Simulation summary

formula & space group & case & method & remark & result & expt. \\
\hline
Te$_2$O$_3$F$_2$ & P$\bar{1}$ & hydrogen interstitial defect (H$_{i}$), under the most favorable growth conditions for the defect & r²SCAN+rVV10 with HSE06 band edges & - & formation energy at the VBM for charge state +1 -2.07 eV; formation energy at the VBM for charge state 0 1.28 eV; formation energy at the VBM for charge state -1 5.05 eV & - \\
SnCsSe$_3$ & P$\bar{1}$ & arsenic replacing selenium (As$_{Se}$), 2i Wyckoff site with reduced coordinates (0.19, 0.62, 0.61) & r²SCAN+rVV10 with HSE06 band edges & - & number of singly occupied orbitals in the +1 charge state 0.00; number of singly occupied orbitals in the 0 charge state 1; number of singly occupied orbitals in the -1 charge state 0.00 & - \\
NbAg$_3$S$_4$ & P$\bar{4}$3m & niobium on the silver site (Nb$_{Ag}$) & r²SCAN+rVV10 with HSE06 band edges & - & (+/0) donor level above the valence band 0.91 eV; (+/0) donor level below the conduction band 1.65 eV; (0/-) acceptor level above the valence band 2.15 eV; (0/-) acceptor level below the conduction band 0.41 eV & - \\
dicalcium aluminate & Fmmm & aluminum vacancy defect (Vac$_{Al}$), Wyckoff site 8g, x = 0.32, y = 0, z = 0, growth conditions minimizing the defect's E$_{form}$ & r²SCAN with HSE06 band edges & - & formation energy at the VBM for charge state +1 2.36 eV; formation energy at the VBM for charge state 0 3.15 eV; formation energy at the VBM for charge state -2 6.07 eV; formation energy at the VBM for charge state -3 8.09 eV & - \\
Sc2W3O12 & Pbcn & V on Sc's site & r²SCAN with HSE06 band edges & - & (2+/+) double donor level above the valence band 1.64 eV; (2+/+) double donor level below the conduction band 4.11 eV; (+/0) donor level above the valence band 2.73 eV; (+/0) donor level below the conduction band 3.02 eV; (0/-) acceptor level above the valence band 4.32 eV; (0/-) acceptor level below the conduction band 1.42 eV & - \\
indium tellurate & P321 & oxygen vacancy defect (Vac$_{O}$), Wyckoff position 6g (0.13, 0.59, 0.27) & r²SCAN with HSE06 band edges & further charges may be stable & ZPL position for hole capture by a center of charge +1 2.00 eV; Franck–Condon shift for hole capture at charge +1 1.14 eV; average phonon energy for hole capture in charge state +1 47 meV; lower-bound Huang-Rhys factor for capture of a hole by the defect with charge +1 24.3; classical barrier for nonradiative hole capture in charge state +1 0.16 eV; peak emission energy E$_{em}$ for hole capture at charge +1 (if radiative) 0.85 eV & - \\
Al$_6$Ca$_{10}$Ge$_9$ & R$\bar{3}$m & (01$\bar{1}$2) surface, terminated by Al over Ge, from the bulk band edges & r²SCAN & - & IP 3.43 eV & - \\
ErPdTl & P-62m & (11-20) surface, ending in 2 Pd (out of 3 Pd) over Er & r²SCAN & - & E$_{vac}$ − E$_F$ 4.03 eV & - \\
Y$_4$C$_7$ & P2$_1$/c & carbon vacancy defect (Vac$_{C}$), position 2a, x/a = 0, y/b = 0, z/c = 0 & r²SCAN with HSE06 band edges & - & number of singly occupied orbitals in the +3 charge state 1; number of singly occupied orbitals in the +2 charge state 0.00 & - \\
Cd$_2$Si$_2$AsP$_3$ & C2 & (11$\bar{1}$) surface, terminated by P over Si, from the bulk band edges & r²SCAN & - & E$_{vac}$ − E$_{CBM}$ 3.95 eV & - \\
AlAgTeSe & I2$_1$2$_1$2$_1$ & fluorine replacing selenium (F$_{Se}$), under the most favorable growth conditions for the defect & r²SCAN+rVV10 with HSE06 band edges & - & formation energy at the VBM for charge state +1 0.77 eV; formation energy at the VBM for charge state 0 2.51 eV; formation energy at the VBM for charge state -1 3.37 eV & - \\
Sn$_2$Ag$_3$Ge$_3$P$_6$ & I$\bar{4}$3m & phosphorus vacancy defect (Vac$_{P}$) & r²SCAN with HSE06 band edges & - & (0/-) acceptor level above the valence band 0.02 eV; (0/-) acceptor level below the conduction band 0.48 eV; (-/2-) double acceptor level above the valence band 0.09 eV; (-/2-) double acceptor level below the conduction band 0.41 eV; (2-/3-) triple acceptor level above the valence band 0.21 eV; (2-/3-) triple acceptor level below the conduction band 0.29 eV & - \\
AlTiAu$_2$ & Fm$\bar{3}$m & (100) surface, terminated by half a layer of Au over TiAl & r²SCAN & - & outward displacement of the outermost Au atoms relative to the slab centre -0.26 Å & - \\
Ti$_6$Ba$_2$O$_{13}$ & C2/m & (100) surface, terminated by half a layer of O over Ba, from the bulk band edges & r²SCAN+U & - & E$_{vac}$ − E$_{CBM}$ 2.15 eV & - \\
C$_{11}$H$_{10}$Cu$_2$I$_2$N$_2$S & P$\bar{1}$ & nitrogen vacancy defect (Vac$_{N}$), 2i site, fractional coordinates 0.13, 0.42, 0.38, in equilibrium with the competing phases the host would decompose into & r²SCAN+rVV10 with HSE06 band edges & further charges may be stable & formation energy at the VBM for charge state -1 2.79 eV & - \\
NbKS$_2$ & P6$_3$/mmc & arsenic replacing sulfur (As$_{S}$) & r²SCAN with HSE06 band edges & - & (0/-) acceptor level above the valence band 0.06 eV; (0/-) acceptor level below the conduction band 1.23 eV & - \\
c-zirconium(IV) nitride & I$\bar{4}$3d & neutral nitrogen vacancy defect (Vac$_{N}$), N-rich & r²SCAN & - & defect formation enthalpy ΔH$_f$ 2.65 eV & - \\
AlZn$_3$Ba$_4$ & Pmm2 & (011) surface, terminated by half a layer of Ba over 2 Ba and ZnAl & r²SCAN & - & E$_{vac}$ − E$_F$ 2.47 eV & - \\
Cu$_3$Ag$_3$P$_2$S$_8$ & P1 & magnesium replacing copper (Mg$_{Cu}$), position 1a, x/a = 0.49, y/b = 0.84, z/c = 0.25 & HSE06 & further charges may be stable & (+/-) transition level above the valence band 2.17 eV; (+/-) transition level below the conduction band 0.16 eV & - \\
Cd4BeSe5 & I-4 & Cd on Se's site, site 8g at 0.09 0.82 0.78, in the growth that favours it most & r²SCAN+rVV10 with HSE06 band edges & - & formation energy at the VBM for charge state +2 -0.38 eV & - \\
Y3BiO7 & P-1 & Cl on O's site, site 2i at 0.07 0.65 0.62 & r²SCAN with HSE06 band edges & further charges may be stable & emission bandwidth at 300 K for hole capture by a center of charge -1 0.51 eV & - \\
molybdenum trioxide & Cmcm & (010) surface, terminated by O over Mo, from the bulk band edges & r²SCAN+rVV10 & - & E$_{vac}$ − E$_{CBM}$ 8.00 eV & MoO3 (Pnma): electron affinity = 6.4 eV \\
double perovskite MoNiBa$_2$O$_6$ & Fm$\bar{3}$m & oxygen hopping between interstitial positions, path: the easiest & r²SCAN+U on a learned potential's paths & - & migration barrier E$_m$ 1.11 eV & - \\
Mg$_6$GeO$_8$ & Fm$\bar{3}$m & aluminum replacing germanium (Al$_{Ge}$) & r²SCAN with HSE06 band edges & further charges may be stable & number of singly occupied orbitals in the 0 charge state 1; number of singly occupied orbitals in the -1 charge state 0.00 & - \\